Computed values

optB88-vdW//rev-vdW-DF2 predicts that the reaction Hf(CH3)Cp2* → HfCp2* + CH3* on Hf/N-terminated HfN(100) (remark: the same calculation in rev-vdW-DF2 missed its lab check; the saddle has no imaginary mode on a rigid slab) has an E_TS − E_IS, with the adsorbed reactant as initial state of 0.42 eV.
r2SCAN+rVV10//rev-vdW-DF2 predicts that the reaction AlH(Cp)* → Al(Cp)* + H* on Al-terminated NiAl(100) (remark: the same calculation in rev-vdW-DF2 missed its lab check; an adsorbate's ring lies on the surface, and has nearly left its metal) has an E_TS − E_IS, with the adsorbed reactant as initial state of 0.69 eV.
r2SCAN+rVV10//rev-vdW-DF2 predicts that HCHO* dissociation to CH₂* + O* on PF₃/Rh(111) with 3.0 PF₃ species/nm² (periodic surface cell of 1.01 square nanometres) (remark: the same calculation in rev-vdW-DF2 missed its lab check on clean surfaces' barriers; the slab's lower magnetic state isn't used) has an E_TS − E_IS, with the adsorbed reactant as initial state of 1.12 eV, a reverse reaction barrier with respect to separately adsorbed products of 1.46 eV and a ΔE_TS relative to the clean surface (gas-phase reference for both) of -0.04 eV.
r2SCAN+rVV10//rev-vdW-DF2 predicts that the decomposition of WOF₄* to WF₄* + O* over silicon-terminated tetragonal WSi₂(112) with preadsorbed iodine (5.6 atoms/nm²) (periodic surface cell of 1.24 square nanometres) (remark: the same calculation in rev-vdW-DF2 missed its lab check on clean surfaces' barriers; the surface itself rearranges; the layer has a lower arrangement that the search missed; the layer rearranges into a higher form than its reference, and a lower one may exist; may include a further rebuilding of the surface; DFT didn't follow the whole path) has an E_TS − E_IS, with the adsorbed reactant as initial state of 2.53 eV.
r2SCAN+rVV10//rev-vdW-DF2 predicts that *CH₃C(O)CHC(CH₂)O → *CH₂C(O)CHC(CH₂)O + *H over Ir(100) (remark: the same calculation in rev-vdW-DF2 missed its lab check) has an E_TS − E_IS, with the adsorbed reactant as initial state of 0.52 eV.
r2SCAN+rVV10//rev-vdW-DF2 predicts that the reaction Al(CH3CH(CH2)CH3)2(Me-amd)* → Al(CH3CH(CH2)CH3)2* + Me-amd* on Al-terminated Ni2Al3(10-11) (Me-amd: N,N'-dimethylacetamidinate) (remark: the same calculation in rev-vdW-DF2 missed its lab check) has an E_TS − E_IS, with the adsorbed reactant as initial state of 0.47 eV and a TS energy vs. gas-phase reactant of -2.02 eV.
optB88-vdW//rev-vdW-DF2 predicts that the reaction Al(N(CH3)2)2* → Al(N(CH3)2)* + N(CH3)2* on Al/Cu-terminated θ-CuAl2(101) (remark: the same calculation in rev-vdW-DF2 missed its lab check; the surface itself rearranges) has an E_TS − E_IS, with the adsorbed reactant as initial state of 0.38 eV.
rev-vdW-DF2 predicts that SiH₃CH₃* dissociation to SiH₂CH₃* and H* on the Co/Si-terminated CoSi(100) surface at a preadsorbed Cl coverage of 8.5 nm⁻² (periodic surface cell of 1.17 square nanometres) (remark: this method missed its lab check on clean surfaces' barriers; the surface itself rearranges) has an E_TS − E_IS, with the adsorbed reactant as initial state of 0.95 eV and a TS energy vs. gas-phase reactant of 0.68 eV.
r2SCAN+rVV10//rev-vdW-DF2 predicts that the decomposition of adsorbed BH₂N(C(CH₃)(NCH₃))(CH₃) to adsorbed N,N'-dimethylacetamidinate and adsorbed BH₂ over Co(0001) (Me-amd: N,N'-dimethylacetamidinate) (remark: the same calculation in rev-vdW-DF2 missed its lab check; a lower, chelated state may have been missed) has an E_TS − E_IS, with the adsorbed reactant as initial state of 1.02 eV.
optB88-vdW//rev-vdW-DF2 gives the reaction Ti(CH3)2Cp2* → Ti(cyclo[CCHCHCHCH])(CH3)2(Cp)* + H* on Si/Ti-terminated Ti5Si3(0001) (remark: the same calculation in rev-vdW-DF2 missed its lab check; the program warned about an electronic state; the barrier may be too low, as DFT didn't follow the whole path) an E_TS − E_IS, with the adsorbed reactant as initial state of 0.47 eV and a TS energy vs. gas-phase reactant of -1.35 eV.
rev-vdW-DF2 gives the dissociation of adsorbed SiH₃CH₃ into adsorbed CH₃ and SiH₃ on Si-terminated hexagonal MoSi₂(10-11) (remark: this method missed its lab check) an E_TS − E_IS, with the adsorbed reactant as initial state of 1.69 eV and a TS energy vs. gas-phase reactant of 1.36 eV.
rev-vdW-DF2 gives HCOOH* → HCO* + OH* on PF₃-precovered Ru(0001) (2.9 PF₃/nm²) (periodic surface cell of 1.02 square nanometres) (remark: this method missed its lab check on clean surfaces' barriers) an E_TS − E_IS, with the adsorbed reactant as initial state of 0.40 eV, a reverse reaction barrier with respect to separately adsorbed products of 0.80 eV and a ΔE_TS relative to the clean surface (gas-phase reference for both) of 0.03 eV.
r2SCAN+rVV10//rev-vdW-DF2 gives the reaction CCHCHCC* → CHCHC* + C2* on Al/Cu-terminated η2-CuAl(001) (axes b < c < a) (remark: the same calculation in rev-vdW-DF2 missed its lab check) an E_TS − E_IS, with the adsorbed reactant as initial state of 1.72 eV.
r2SCAN+rVV10//rev-vdW-DF2 predicts that the reaction MoO2(acac)2* → MoO2(acac)* + acac* on Mo(110) precovered with 9.1 NH per nm² (1.75 nm² cell, acac: acetylacetonate) (remark: the same calculation in rev-vdW-DF2 missed its lab check on clean surfaces' barriers; the layer rearranges into a higher form than its reference, and a lower one may exist; the layer has a lower arrangement that the search missed; the barrier may be too high, as the path starts above the reactants' lowest state; only an estimate, as no saddle converged) has an E_TS − E_IS, with the adsorbed reactant as initial state of 2.53 eV.
RPBE//rev-vdW-DF2 predicts that SiH₃CH₃(a) → CH₃(a) + SiH₃(a), CoSi₂(110), Co/Si termination (remark: it probably has a faster way to split; only an estimate, as no saddle converged; the reactant is unbound in this method, so this means little) has an E_TS − E_IS, with the adsorbed reactant as initial state of 0.90 eV.
RPBE//rev-vdW-DF2 gives the reaction Al(CH3CH(CH2)CH3)2Cl* → Al(CH3CH(CH2)CH3)2* + Cl* on Al-terminated D023-ZrAl3(110) an E_TS − E_IS, with the adsorbed reactant as initial state of 0.07 eV and a TS energy vs. gas-phase reactant of -0.09 eV.